Calculated properties

Task: estimate the r2SCAN+rVV10 result for GeBi$_2$Te$_4$ (No. 166) (uniaxial strain ε = +0.75% along [1$\bar{1}$00]).
Answer: strain energy 0.331 meV atom⁻¹ and uniaxial stress (tension positive) 0.440 GPa

Task: estimate the r2SCAN result for Al$_2$InN$_3$ (No. 156) (+2.25% (10$\bar{1}$0) biaxial strain).
Answer: strain energy 13.47 meV atom⁻¹ and mean biaxial stress (tension positive) 7.791 GPa

Task: estimate the rVV10 result for GeBi$_2$SeTe$_3$ (No. 160) (+2.4% (11$\bar{2}$0) biaxial strain).
Answer: strain energy 7.189 meV atom⁻¹ and mean biaxial stress (tension positive) 1.389 GPa

Q: What does PBEsol give for GaAlN2 (R-3m) (+3% shear strain between [0001] and [1-100])?
A: The strain energy is 3.659 meV atom⁻¹ and the shear stress τ is 4.413 GPa.

Task: estimate the PET-OMAD-S (machine-learned potential) result for magnesium germanium nitride (MgGeN$_2$) (No. 166) (+1.5% (10$\bar{1}$0) biaxial strain).
Answer: strain energy 5.641 meV atom⁻¹ and mean biaxial stress (tension positive) 6.323 GPa

Task: estimate the r2SCAN result for beta-cristobalite SiO2 (I-42d) (+1% uniaxial strain along [110]).
Answer: strain energy 0.099 meV atom⁻¹ and uniaxial stress (tension positive) 0.505 GPa

Task: estimate the PBEsol result for InAgMg$_2$Se$_4$ (No. 121) (-0.75% (100) biaxial strain).
Answer: strain energy 0.372 meV atom⁻¹ and mean biaxial stress (tension positive) -0.299 GPa

Q: What does r2SCAN give for wurtzite zinc sulfide (+3% shear, axes [0001] and [11$\bar{2}$0])?
A: The strain energy is 1.590 meV atom⁻¹ and the shear stress τ is 0.885 GPa.

Task: estimate the LDA result for yttrium nitride (YN) (No. 194) (+3% shear, axes [1$\bar{1}$00] and [11$\bar{2}$0]).
Answer: strain energy 0.836 meV atom⁻¹ and shear stress τ 0.542 GPa

Task: estimate the r2SCAN result for dipotassium ditelluride (KTe) (No. 55) (-0.8% (001) biaxial strain).
Answer: strain energy 0.497 meV atom⁻¹ and mean biaxial stress (tension positive) -0.279 GPa

Q: What does HSE06 give for Ca2AuCuP2 (P-6m2) (+0.5% biaxial strain in the (10-10) plane)?
A: The strain energy is 0.436 meV atom⁻¹ and the mean biaxial stress (tension positive) is 0.676 GPa.

Q: What does GFN1-xTB (tight binding) give for ordered In$_{0.4}$Al$_{0.6}$P$_{0.8}$Sb$_{0.2}$ (No. 160) (+1% (11$\bar{2}$0) biaxial strain)?
A: The strain energy is 1.463 meV atom⁻¹ and the mean biaxial stress (tension positive) is 1.081 GPa.

Q: What does SG4 give for rocksalt strontium oxide (uniaxial strain ε = +0.5% along [110])?
A: The strain energy is 0.149 meV atom⁻¹ and the uniaxial stress (tension positive) is 0.687 GPa.

Q: What does PET-OMAD-S (machine-learned potential) give for WPt2 (Immm) (-0.75% uniaxial strain along [100])?
A: The strain energy is 0.905 meV atom⁻¹ and the uniaxial stress (tension positive) is -2.715 GPa.

Task: estimate the PET-MAD-S 1.6 (machine-learned potential) result for perovskite lanthanum lutetium oxide (+2% (001) biaxial strain).
Answer: strain energy 7.944 meV atom⁻¹ and mean biaxial stress (tension positive) 4.282 GPa

Task: estimate the r2SCAN+D3(BJ)-ATM result for Ag$_2$Ba$_2$SeTeF$_2$ (No. 99) (+1.5% (100) biaxial strain).
Answer: strain energy 2.987 meV atom⁻¹ and mean biaxial stress (tension positive) 1.335 GPa

Task: estimate the SevenNet-l3i5 (machine-learned potential) result for SnRh$_3$ (No. 139) (-2% (100) biaxial strain).
Answer: strain energy 5.871 meV atom⁻¹ and mean biaxial stress (tension positive) -3.230 GPa

Q: What does PET-MAD-S 1.6+D3(BJ) (machine-learned potential) give for Rb2AuH5 (I4mm) (+3.6% biaxial strain in the (001) plane)?
A: The strain energy is 3.773 meV atom⁻¹ and the mean biaxial stress (tension positive) is 0.928 GPa.

Q: What does PET-MAD-S 1.6+D3(BJ) (machine-learned potential) give for Ca$_3$SeC$_3$ (No. 187) ((0001) biaxial strain, ε$_∥$ = +2%, ε$_⊥$ = 0)?
A: The strain energy is 7.764 meV atom⁻¹ and the mean biaxial stress (tension positive) is 3.229 GPa.

Task: estimate the r2SCAN result for chalcopyrite BeGeN$_2$ (+1.6% (100) biaxial strain).
Answer: strain energy 4.968 meV atom⁻¹ and mean biaxial stress (tension positive) 5.522 GPa

Q: What does EAM (force field) give for D022 tantalum trialuminide (-0.5% (100) biaxial strain)?
A: The strain energy is -0.186 meV atom⁻¹ and the mean biaxial stress (tension positive) is 0.371 GPa.

Q: What does GFN1-xTB (tight binding) give for TiSi$_3$C$_4$ (No. 38) (uniaxial strain ε = +2.25% along [010])?
A: The strain energy is 4.384 meV atom⁻¹ and the uniaxial stress (tension positive) is 5.524 GPa.

Q: What does r2SCAN give for GeSi2C3 (Cm) (+2% biaxial strain in the (001) plane, other dimensions held)?
A: The strain energy is 13.55 meV atom⁻¹ and the mean biaxial stress (tension positive) is 9.297 GPa.

Task: estimate the vdW-DF-C09 result for Ca$_4$Sr$_2$TeSe$_5$ (No. 5) (+2.25% shear, axes [100] and [010]).
Answer: strain energy 1.415 meV atom⁻¹ and shear stress τ 0.713 GPa